With r²SCAN, we obtain for Cs2LiPO4 [Cmc2_1] a calculated density of 4.31 g/cm³, a signed distance to the hull of all other phases (positive above) of -20 meV/atom and an E_coh of 4.66 eV/atom.
Calculations on KPt4CdB2 [I-42m] with r²SCAN yield a calculated density of 9.93 g/cm³, a signed distance to the hull of all other phases (positive above) of 57 meV/atom, an E_coh of 4.99 eV/atom and a D(EF) of 0.41 per eV per atom.
In experiments on BaBiO3 (orthorhombic), the density is 7.88 g/cm³. Calculations on BaBiO3 (barium bismuthate) [Pnnm] with r²SCAN yield a calculated density of 7.54 g/cm³, a signed distance to the hull of all other phases (positive above) of 71 meV/atom and an E_coh of 4.49 eV/atom.
Calculations on RhTc2O6 [P42/mnm] with r²SCAN yield a calculated density of 6.75 g/cm³, a signed distance to the hull of all other phases (positive above) of -7 meV/atom and an E_coh of 5.35 eV/atom.
With r2SCAN+rVV10, we obtain for Ba2AuBi [Fm-3m] a calculated density of 7.97 g/cm³, a signed distance to the hull of all other phases (positive above) of 24 meV/atom and an E_coh of 3.73 eV/atom.
Calculations on CsLi2TlTiO4 [P1] with r2SCAN+rVV10 yield a calculated density of 5.25 g/cm³, a signed distance to the hull of all other phases (positive above) of 50 meV/atom and an E_coh of 4.79 eV/atom.
With PBEsol, we obtain for TbMoSi [Pmmn] a calculated density of 8.29 g/cm³, a signed distance to the hull of all other phases (positive above) of 33 meV/atom and a D(EF) of 0.84 per eV per atom.
Calculations on RbTaTeO6 [Imma] with r²SCAN yield a calculated density of 5.99 g/cm³, a signed distance to the hull of all other phases (positive above) of -80 meV/atom and an E_coh of 5.26 eV/atom.
Calculations on ZrCoAs [Pnma] with r²SCAN yield a calculated density of 8.27 g/cm³, a signed distance to the hull of all other phases (positive above) of 35 meV/atom, an E_coh of 5.28 eV/atom and a D(EF) of 0.19 per eV per atom.
With r2SCAN+rVV10, we obtain for InMoO2 [P2_1/m] a calculated density of 7.52 g/cm³, a signed distance to the hull of all other phases (positive above) of 34 meV/atom, an E_coh of 5.17 eV/atom and a D(EF) of 0.21 per eV per atom.
Calculations on PtTe8 [R-3] with r2SCAN+rVV10 yield a calculated density of 7.76 g/cm³, a signed distance to the hull of all other phases (positive above) of 81 meV/atom, an E_coh of 2.97 eV/atom and a D(EF) of 0.58 per eV per atom.
Experimentally, HgSe (F-43m) has a cohesive energy of 344 kJ/mol (heats of formation). Experimentally, HgSe (sphalerite, F-43m) has a density of 8.25 g/cm³. With r²SCAN, we obtain for cinnabar-type mercury selenide a calculated density of 8.34 g/cm³, a signed distance to the hull of all other phases (positive above) of -155 meV/atom and an E_coh of 1.76 eV/atom.